Computed values

Compound & Case & Method & Remark & Result \\
\hline
elementary step SiIN(C(CH3)(NCH3))(CH3)* → SiN(C(CH3)(NCH3))(CH3)* + I* on CoSi2(110) with mixed Co/Si termination & - & harmonic transition-state theory on optB88-vdW//rev-vdW-DF2 & the same calculation in rev-vdW-DF2 missed its lab check on barriers; the barrier may be too low, as DFT didn't follow the whole path & log10 of the forward rate constant in s⁻¹ (200 °C) 8.7; log10 of the forward rate constant in s⁻¹ (300 °C) 9.3; log10 of the forward rate constant in s⁻¹ (400 °C) 9.8; log10 of the backward rate constant in s⁻¹ (300 °C, per site at unit coverages) 4.0 \\
reaction Hf(CH3O)(MeCp)(CH3)* → Hf(CH3O)(MeCp)* + CH3* on Hf/N-terminated HfN(100) & - & harmonic transition-state theory on rev-vdW-DF2 & this method missed its lab check on barriers; the saddle has no imaginary mode on a rigid slab & log10 of the forward rate constant in s⁻¹ (200 °C) 5.4; log10 of the forward rate constant in s⁻¹ (300 °C) 6.6; log10 of the forward rate constant in s⁻¹ (400 °C) 7.5; log10 of the backward rate constant in s⁻¹ (300 °C, per site at unit coverages) 7.4 \\
the reaction Ru(CH2CHCHCH2)(PhEt)* + O* → Ru(cyclo[C(CH2CH2)CHCHCHCHCH])(CH2CHCHCH2)* + OH* on Ru(10-15) precovered with 5.9 O per nm² & 1.69 nm² cell, PhEt: ethylbenzene & harmonic transition-state theory on r2SCAN+rVV10//rev-vdW-DF2 & the same calculation in rev-vdW-DF2 missed its lab check on clean surfaces' barriers; the layer rearranges into a higher form than its reference, and a lower one may exist; the search may have missed a lower arrangement of the layer; may be too fast, as any rise to the separated fragments isn't counted; further bonds break past the saddle & log10 of the forward rate constant in s⁻¹ (200 °C, per site at unit coverages) -1.4; log10 of the forward rate constant in s⁻¹ (300 °C, per site at unit coverages) 0.8; log10 of the forward rate constant in s⁻¹ (400 °C, per site at unit coverages) 2.4 \\
the reaction MoH2Cp2* → MoH2(cyclo[CCHCHCHCH])(Cp)* + H* on Mo(110) & - & harmonic transition-state theory on rev-vdW-DF2 & this method missed its lab check on barriers; an adsorbate's ring lies on the surface, and has nearly left its metal; it probably has a faster way to split & log10 of the forward rate constant in s⁻¹ (200 °C) 4.4; log10 of the forward rate constant in s⁻¹ (300 °C) 6.0; log10 of the forward rate constant in s⁻¹ (400 °C) 7.0; log10 of the backward rate constant in s⁻¹ (300 °C, per site at unit coverages) -1.0 \\
reaction ScCp2Cl* → ScCp2* + Cl* on Al/Sc-terminated Al3Sc(111) precovered with 15.3 Al per nm² & 2.03 nm² cell & harmonic transition-state theory on rev-vdW-DF2 & this method missed its lab check on clean surfaces' barriers; the surface itself rearranges; the layer rearranges into a higher form than its reference, and a lower one may exist; only an estimate, as no saddle converged; may be too fast, as any rise to the separated fragments isn't counted & log10 of the forward rate constant in s⁻¹ (200 °C) 4.8; log10 of the forward rate constant in s⁻¹ (300 °C) 6.2; log10 of the forward rate constant in s⁻¹ (400 °C) 7.1; log10 of the reaction probability per collision from the gas (300 °C) 0.0 \\
*CH2NC(CH3)NCH → *CHNC(CH3)NCH + *H on the Al/Ru-terminated RuAl(110) facet & - & harmonic transition-state theory on optB88-vdW//rev-vdW-DF2 & the same calculation in rev-vdW-DF2 missed its lab check on barriers & log10 of the forward rate constant in s⁻¹ (200 °C) 11.0; log10 of the forward rate constant in s⁻¹ (300 °C) 11.4; log10 of the forward rate constant in s⁻¹ (400 °C) 11.7; log10 of the backward rate constant in s⁻¹ (300 °C, per site at unit coverages) 8.3 \\
surface step ScI2* + H* → ScI* + HI* on the Sc/Si-terminated (010) surface of ScSi, indexed with axes c < a < b & - & harmonic transition-state theory on r2SCAN+rVV10//rev-vdW-DF2 & the same calculation in rev-vdW-DF2 missed its lab check on barriers; close to its periodic image, so may depend on the cell's size; a lower minimum lies just before the saddle; no saddle, and the path may rise further & log10 of the forward rate constant in s⁻¹ (200 °C, per site at unit coverages) -21.4; log10 of the forward rate constant in s⁻¹ (300 °C, per site at unit coverages) -15.2; log10 of the forward rate constant in s⁻¹ (400 °C, per site at unit coverages) -10.8 \\
AlHCl2* → AlCl2* + H* on the Al-terminated NiAl(100) surface & - & harmonic transition-state theory on optB88-vdW//rev-vdW-DF2 & the same calculation in rev-vdW-DF2 missed its lab check on barriers & log10 of the forward rate constant in s⁻¹ (200 °C) 8.9; log10 of the forward rate constant in s⁻¹ (300 °C) 9.6; log10 of the forward rate constant in s⁻¹ (400 °C) 10.1; log10 of the backward rate constant in s⁻¹ (300 °C, per site at unit coverages) 9.3; log10 of the reaction probability per collision from the gas (300 °C) 0.0 \\